{"formula": "beta-Ga2O3", "sg": "C2/m", "case": "gallium-site hafnium (HfGa), octahedral Ga site, charge +1, no free-carrier scattering, 1e20 defects/cm³, averaged over directions", "xc": "PBEsol (partly with r2SCAN force constants) + T-matrix and Boltzmann transport", "remark": "the same calculation in r2SCAN missed its lab check on dopants that give free carriers; the defect's scattering is probably a little low", "300 K lattice thermal conductivity with phonon MFPs boundary-limited to 20 nm [W/(m K)]": 5.08, "300 K lattice thermal conductivity with phonon MFPs boundary-limited to 100 nm [W/(m K)]": 7.61, "300 K lattice thermal conductivity with phonon MFPs boundary-limited to 1000 nm [W/(m K)]": 11.0}
{"formula": "periclase (MgO)", "case": "interstitial copper (Cu_{i}), charge +1, no free-carrier scattering, 1e20 defects/cm³", "xc": "HSE06 (partly with r2SCAN force constants) + T-matrix and Boltzmann transport", "remark": "the same calculation in r2SCAN missed its lab check on dopants that give free carriers; the defect's scattering is probably a little low; may not be converged in the phonon mesh; rough, as an atom is too loosely held to be harmonic", "LTC at 300 K with the defect modelled as massless and altering only the interatomic force constants [W/(m K)]": 34.3}
{"formula": "ZnInGaO4", "sg": "R3m", "case": "Ti on Ga's site, ordered model, charge +1, no free-carrier scattering, 1e20 defects/cm³, averaged over directions", "xc": "r2SCAN + T-matrix and Boltzmann transport", "remark": "this method missed its lab check on dopants that give free carriers; the defect's scattering is probably a little low; the real, disordered material conducts heat much less well", "LTC at 300 K with the defect modelled solely by changes in interatomic force constants [W/(m K)]": 24.1}
{"formula": "4H-SiC", "sg": "P63mc", "case": "carbon-site gold (AuC), 4H polytype, hexagonal (h) C site, charge +1, no free-carrier scattering, 1e20 defects/cm³, averaged over directions", "xc": "r2SCAN + T-matrix and Boltzmann transport", "remark": "this method missed its lab check on dopants that give free carriers", "lattice thermal conductivity at 300 K with defect scattering from the mass difference only [W/(m K)]": 131}
{"formula": "beta-Si3N4", "case": "silicon-site gallium (GaSi), charge -1, no free-carrier scattering, 1e20 defects/cm³, averaged over directions", "xc": "HSE06 (partly with r2SCAN force constants) + T-matrix and Boltzmann transport", "remark": "the same calculation in r2SCAN missed its lab check on dopants that give free carriers; this method makes the pure crystal's conductivity far too high", "lattice thermal conductivity at 300 K with defect scattering from the mass difference only [W/(m K)]": 127}
{"formula": "diamond (C)", "case": "substitutional potassium (KC), charge +1, 2 unpaired electrons, no free-carrier scattering, 1e20 defects/cm³", "xc": "r2SCAN + T-matrix and Boltzmann transport", "remark": "this method missed its lab check on dopants that give free carriers; leaves out scattering by the defect's spin or reorientation", "300 K lattice thermal conductivity with phonon MFPs boundary-limited to 20 nm [W/(m K)]": 59.4, "300 K lattice thermal conductivity with phonon MFPs boundary-limited to 100 nm [W/(m K)]": 149, "300 K lattice thermal conductivity with phonon MFPs boundary-limited to 1000 nm [W/(m K)]": 271}
{"formula": "c-BN", "case": "nitrogen-site silicon (SiN), charge -1, no free-carrier scattering", "xc": "PBEsol (partly with r2SCAN force constants) + T-matrix and Boltzmann transport", "remark": "the same calculation in r2SCAN missed its lab check on dopants that give free carriers; the defect's scattering is probably a little low", "lattice thermal conductivity at 300 K for a defect concentration of 1 × 10¹⁷ cm⁻³ [W/(m K)]": 867, "lattice thermal conductivity κL (300 K, 1e18 defects/cm³) [W/(m K)]": 854, "κL at 300 K with 1 × 10¹⁹ defects/cm³ [W/(m K)]": 760, "lattice contribution to the thermal conductivity at 300 K with 1 × 10²⁰ defects per cm³ [W/(m K)]": 489, "κ_lat(300 K) at a defect concentration of 1×10²¹ cm⁻³ [W/(m K)]": 223}
{"formula": "w-AlN", "case": "aluminum-site magnesium (MgAl), charge -1, no free-carrier scattering, averaged over directions", "xc": "HSE06 (partly with r2SCAN force constants) + T-matrix and Boltzmann transport", "remark": "the same calculation in r2SCAN missed its lab check on dopants that give free carriers; the defect's scattering is probably a little low", "lattice thermal conductivity at 300 K for a defect concentration of 1 × 10¹⁷ cm⁻³ [W/(m K)]": 340, "lattice thermal conductivity κL (300 K, 1e18 defects/cm³) [W/(m K)]": 339, "κL at 300 K with 1 × 10¹⁹ defects/cm³ [W/(m K)]": 331, "lattice contribution to the thermal conductivity at 300 K with 1 × 10²⁰ defects per cm³ [W/(m K)]": 275, "κ_lat(300 K) at a defect concentration of 1×10²¹ cm⁻³ [W/(m K)]": 147}